Relaxed structures from a DFT study of a regular Hf-O bond near the interface of HfO2 on Si(001)

They can include metastable forms and reference structures, such as a clean host or a free molecule. Learned potentials proposed many of the starting structures, and made any amorphous part.

A reaction's end (FH5Hf39O90Si104), relaxed in HSE06:
239
Lattice="10.8885 0 0 0 10.8885 0 -0.3885 -0.5417 31.6355" pbc="T T T"
O 1.33 9.368 0.184
O 1.182 4.152 0.308
Si 7.637 8.401 0.411
Si 0.16 10.496 0.409
Si 5.365 10.725 0.447
Si 2.399 3.086 0.567
Si 5.827 4.984 0.746
Si 10.866 5.202 0.663
Si 2.388 8.238 0.712
Si 7.44 3.197 0.772
Si 1.225 1.33 1.692
Si 9.325 9.5 1.707
Si 6.529 1.353 1.865
Si 9.298 4.05 1.942
Si 3.968 4.124 1.943
Si 6.686 6.814 1.91
Si 3.923 9.524 1.892
Si 1.13 6.764 1.981
Si 8.011 0.001 3.121
Si 2.542 0.036 3.183
Si 10.719 2.623 3.152
Si 5.274 8.146 3.236
Si 10.619 8.171 3.208
Si 5.208 2.677 3.293
Si 2.58 5.464 3.28
Si 8.042 5.493 3.304
Si 9.345 1.329 4.547
Si 1.183 4.037 4.531
Si 1.146 9.545 4.521
Si 6.658 9.538 4.529
Si 3.861 1.336 4.631
Si 6.616 4.087 4.575
Si 3.901 6.832 4.625
Si 9.371 6.828 4.659
Si 5.28 -0.019 5.913
Si 10.688 -0.014 5.921
Si 2.513 2.716 5.949
Si 7.992 2.715 5.903
Si 5.257 5.444 5.947
Si 10.748 5.421 5.923
Si 2.506 8.194 5.917
Si 7.974 8.192 5.943
Si 1.147 1.358 7.283
Si 6.623 1.359 7.277
Si 3.885 4.083 7.297
Si 9.354 4.078 7.259
Si 1.189 6.799 7.296
Si 6.62 6.822 7.284
Si 3.896 9.528 7.264
Si 9.335 9.531 7.306
Si 2.538 0.007 8.604
Si 5.265 2.728 8.637
Si 10.691 2.726 8.636
Si 8.007 5.46 8.603
Si 5.235 8.161 8.629
Si 10.695 8.156 8.644
Si 7.969 0.002 8.656
Si 2.532 5.436 8.668
Si 3.863 1.379 9.974
Si 9.339 1.375 9.995
Si 1.141 4.079 10.025
Si 6.657 4.112 9.959
Si 3.918 6.785 10.005
Si 9.344 6.79 10.012
Si 1.194 9.529 9.962
Si 6.577 9.526 9.996
Si 5.209 0.032 11.328
Si 10.732 0.016 11.309
Si 8.015 2.784 11.333
Si 5.297 5.423 11.35
Si 2.532 8.149 11.311
Si 7.928 8.129 11.33
Si 2.507 2.714 11.369
Si 10.688 5.441 11.412
Si 6.571 1.471 12.603
Si 9.332 9.526 12.568
Si 3.912 4.068 12.683
Si 1.224 6.799 12.718
Si 3.842 9.533 12.662
Si 1.138 1.369 12.758
Si 9.332 4.09 12.819
Si 6.615 6.768 12.768
Si 8 0.114 13.789
Si 10.636 8.15 13.942
Si 5.232 8.222 14.001
Si 2.454 -0.075 14.068
Si 5.217 2.711 14.089
Si 2.683 5.48 14.072
Si -0.113 2.786 14.197
Si 7.919 5.39 14.223
Si 6.731 9.615 15.107
Si 9.203 1.393 15.323
Si 3.948 1.154 15.372
Si 9.468 6.733 15.415
Si 1.035 9.459 15.394
Si 1.441 4.106 15.519
Si 3.95 6.951 15.491
Si 6.424 4.084 15.628
Si 8.106 8.328 16.408
Si 10.251 -0.263 16.569
Si 1.978 7.686 16.584
Si 5.52 -0.058 16.686
Si 0.395 5.859 16.706
Si 7.568 2.357 16.757
Si 2.842 2.593 16.802
Si 5.079 5.559 17.076
O 9.126 9.48 17.184
O 6.452 1.21 17.272
O 6.928 7.724 17.303
F 3.55 5.211 17.577
O 1.815 1.892 17.806
H 4.89 2.372 17.814
O 4.108 2.933 17.939
O 4.963 9.919 17.942
H 8.246 2.86 17.977
H 2.231 8.114 17.978
O 10.492 0.356 18.068
O 0.007 5.428 18.214
O 5.787 5.833 18.527
Hf 5.982 7.994 19.073
Hf 9.215 10.19 19.339
O 7.731 8.924 19.437
Hf 0.942 1.334 19.464
O 3.908 7.884 19.594
O 1.659 10.245 19.577
Hf 3.673 9.987 19.713
O 10.568 2.822 19.803
O 8.078 0.869 19.895
O 8.599 6.128 19.872
O 4.359 1.032 20.005
Hf 10.138 4.838 19.952
O 6.034 2.999 20.081
Hf 4.024 3.166 20.284
O 10.123 8.709 20.327
O 2.53 4.544 20.493
Hf 6.865 4.942 20.489
O 5.496 9.685 20.616
O 8.533 3.772 20.689
O 10.469 0.343 20.806
Hf 6.269 0.829 20.824
O 6.535 7.103 20.781
O 2.137 2.002 20.984
O 4.848 5.037 21.085
Hf 3.344 6.59 21.142
Hf 8.404 7.815 21.198
Hf 9.211 1.996 21.395
O 0.361 5.257 21.534
Hf 0.863 9.542 21.49
O 1.533 7.615 21.598
O 2.954 10.05 21.643
O 7.618 9.883 21.904
O 7.323 1.903 22.22
O 4.102 2.834 22.306
Hf 1.667 3.789 22.268
O 4.421 7.64 22.342
O 9.153 6.32 22.444
O 6.922 4.914 22.532
O -0.211 2.798 22.561
O 5.26 0.407 22.676
Hf 3.221 0.834 22.748
Hf 5.709 9.066 22.774
O 3.052 5.404 22.94
O 10.185 8.707 22.862
Hf 0.171 6.742 23.014
O 1.086 -0.276 23.277
Hf 5.037 4.506 23.262
O 7.439 7.947 23.265
O 9.249 0.746 23.417
O 2.042 2.231 23.64
Hf 8.629 9.742 23.733
Hf 7.858 5.99 24.047
Hf 0.226 1.457 24.093
Hf 6.788 1.47 24.13
O 0.88 5.027 24.065
O 1.647 7.711 24.357
O 3.321 -0.27 24.5
O 6.012 3.238 24.461
O 5.755 5.98 24.538
O 6.701 10.338 24.463
O 4.994 8.571 24.768
O 9.953 6.634 24.858
Hf 2.631 5.978 24.953
O 3.689 4.231 25.102
O 8.573 4.404 25.238
Hf 1.676 9.564 25.273
O 0.278 2.841 25.547
O 5.136 1.317 25.605
O 8.889 9.595 25.718
O 0.757 0.391 25.801
O 8.01 1.497 25.784
Hf 10.542 4.784 25.782
O 7.675 7.029 25.866
Hf 4.807 10.255 25.904
Hf 5.7 7.239 26.124
Hf 4.413 2.987 26.417
O 3.678 6.817 26.493
O 1.437 5.644 26.554
Hf 9.44 7.756 26.584
O 0.371 8.701 26.741
O 3.078 9.478 26.791
Hf 7.826 3.275 26.871
O 5.964 4.168 26.93
O 6.243 9.172 27.066
Hf 8.045 -0.151 27.324
Hf 0.514 1.812 27.368
O 2.544 2.681 27.357
O 9.807 3.372 27.367
O 9.927 5.975 27.524
O 9.854 0.482 27.87
O 4.529 0.3 27.951
O 7.132 1.682 28.037
Hf 2.36 6.648 28.125
O 6.136 6.715 28.139
O 8.935 8.89 28.224
O 1.461 0.206 28.561
O 3.703 5.268 28.684
Hf -0.043 9.712 28.705
O 4.761 2.93 28.795
O 7.854 4.307 28.754
Hf 3.146 9.917 28.806
Hf 5.88 4.869 28.908
Hf 10.122 4.612 29.033
O 1.668 8.447 29
O 0.562 2.966 29.094
O 6.965 -0.463 29.195
Hf 2.534 3.606 29.172
O 1.235 5.35 29.192
Hf 6.375 8.469 29.194
Hf 5.668 1.144 29.287
O 4.399 8.438 29.264
O 7.49 7.374 30.526
O 10.227 10.249 30.525
O 4.454 -0.024 30.661
O 2.776 2.442 30.776
O 5.376 4.855 30.821
H 7.265 2.316 30.929
O 9.791 5.121 30.918
H 2.653 7.016 31.197
O 6.093 9.036 31.616
